With DFT-r2SCAN, we obtain for Mg4SSeTe2 (Cm) a lowest zone-center optical phonon frequency (negative if imaginary) of 51.94 cm⁻¹.
Calculations on TaRu2Pt (I-4m2) with DFT-PBEsol yield a lowest zone-center optical phonon frequency (negative if imaginary) of 129.8 cm⁻¹, a phonon-induced electrical resistivity parallel to the basal plane at 300 K of 17.08 μΩ cm, a c-axis resistivity due to electron-phonon scattering at 300 K of 19.51 μΩ cm, an electron-phonon coupling constant λ of 0.335 and an electron mean free path (EMFP) at 300 K of 7.508 nm.
With DFT-PBEsol, we obtain for PtRh2Cd (Cmmm) a lowest zone-center optical phonon frequency (negative if imaginary) of 63.69 cm⁻¹.
With r²SCAN+rVV10, we obtain for MgPbS2 (P6_3mc) a lowest zone-center optical phonon frequency (negative if imaginary) of 21.26 cm⁻¹.
With PET-OMAD-S (machine-learned potential), we obtain for MgCdPt2In2 (P-4m2) (-2% biaxial strain in the (001) plane) a lowest zone-center optical phonon frequency (negative if imaginary) of 69.19 cm⁻¹.
Calculations on TiBr2 (R3m) with optB88-vdW yield a lowest zone-center optical phonon frequency (negative if imaginary) of 117.7 cm⁻¹.
With DFT-HSE06, we obtain for Hf2Al (P63/mmc) a lowest zone-center optical phonon frequency (negative if imaginary) of 86.70 cm⁻¹.
With DFT-HSE06, we obtain for WC-type RuB (+2% biaxial strain in the (10-10) plane) a lowest zone-center optical phonon frequency (negative if imaginary) of 505.6 cm⁻¹.
With DFT-PBEsol, we obtain for MnRuPtAl (F-43m) a lowest zone-center optical phonon frequency (negative if imaginary) of 171.8 cm⁻¹.
Calculations on rocksalt CaO (-0.8% uniaxial strain along [110]) with DFT (LDA) yield a lowest zone-center optical phonon frequency (negative if imaginary) of 285.6 cm⁻¹, a ⟨ε_∞⟩ of 3.883 and a long-wavelength index of refraction (isotropic average) of 1.971. When unstrained CaO (Fm-3m) is measured, the refractive index is 1.837 (single crystal, at 589 nm, 298 K). When unstrained CaO (rock-salt, Fm-3m) is measured, the electronic permittivity is 3.3.
With SevenNet-0+D3(BJ) (machine-learned potential), we obtain for Ga4Se3S (P6_3mc) (-2.4% biaxial strain in the (0001) plane) a lowest zone-center optical phonon frequency (negative if imaginary) of 10.40 cm⁻¹.
With AM05, we obtain for TaNiSi (F-43m) a lowest zone-center optical phonon frequency (negative if imaginary) of 242.4 cm⁻¹.
Calculations on AgNi2Ga (P4/mmm) with DFT-PBEsol yield a lowest zone-center optical phonon frequency (negative if imaginary) of 117.9 cm⁻¹.
Calculations on ScIrGa2 (Cmcm) with PET-OMat-S (machine-learned potential) yield a lowest zone-center optical phonon frequency (negative if imaginary) of 70.00 cm⁻¹.
With DFT-PBEsol, we obtain for AgCuAl2O4 (P-6m2) a lowest zone-center optical phonon frequency (negative if imaginary) of 63.21 cm⁻¹, a ⟨ε_∞⟩ of 5.831, a long-wavelength index of refraction (isotropic average) of 2.415 and a n_e − n_o of -0.245.
With r²SCAN+D3(BJ)-ATM, we obtain for TlNbO4 (Pnc2) (on the lattice of InNbO4) a lowest zone-center optical phonon frequency (negative if imaginary) of 82.93 cm⁻¹, a ⟨ε_∞⟩ of 5.626 and a long-wavelength index of refraction (isotropic average) of 2.372.
With DFT-PBEsol, we obtain for ZnSc3Ru2 (P4/mmm) a lowest zone-center optical phonon frequency (negative if imaginary) of 93.65 cm⁻¹, a phonon-induced electrical resistivity parallel to the basal plane at 300 K of 11.37 μΩ cm, a c-axis resistivity due to electron-phonon scattering at 300 K of 12.85 μΩ cm, an electron-phonon coupling constant λ of 0.357 and an electron mean free path (EMFP) at 300 K of 8.983 nm.
With r²SCAN+D3(BJ)-ATM, we obtain for cubic perovskite BaZrO3 (+3% shear strain between [110] and [001]) a lowest zone-center optical phonon frequency (negative if imaginary) of 94.80 cm⁻¹, a ⟨ε_∞⟩ of 4.488 and a long-wavelength index of refraction (isotropic average) of 2.118. When unstrained BaZrO3 (Pm-3m) is measured, the electronic permittivity is 4.
With DFT-r2SCAN, we obtain for WMo5 (C2/m) a lowest zone-center optical phonon frequency (negative if imaginary) of 145.8 cm⁻¹.
Calculations on La2BiO2 (I4/mmm) (-0.8% biaxial strain in the (001) plane) with DFT-PBEsol yield a lowest zone-center optical phonon frequency (negative if imaginary) of 63.04 cm⁻¹.
With SevenNet-0 (machine-learned potential), we obtain for CsRb2AsF6 (R3) (on the lattice of CsRb2SbF6) a lowest zone-center optical phonon frequency (negative if imaginary) of 46.24 cm⁻¹.
With DFT-r2SCAN, we obtain for Pb5SnS4Se2 (P-3m1) (-1.2% biaxial strain in the (11-20) plane) a lowest zone-center optical phonon frequency (negative if imaginary) of -53.17 cm⁻¹.
Calculations on Ba2MnZn2As2O2 (I4/mmm) (-0.5% biaxial strain in the (001) plane) with PET-OMat-S (machine-learned potential) yield a lowest zone-center optical phonon frequency (negative if imaginary) of 51.30 cm⁻¹.
With DFT-r2SCAN, we obtain for AlB3N3P (R3m) a lowest zone-center optical phonon frequency (negative if imaginary) of 151.0 cm⁻¹.